Sr2ScAlO5 in Cmc2_1 | r²SCAN | distance to the next valence band: 0.05 eV